Computed values

Ta in hcp Ru at the symmetric tilt grain boundary with boundary plane (11-24) and rotation axis [1-100], solute replacing Ru at 2.6 Å from the GB plane, coverage of 1 atom per 0.65 nm² | r2SCAN meta-GGA (remark: this method missed its lab check) | segregation energy from a substitutional site in bulk Ru (negative if bound): 0.03 eV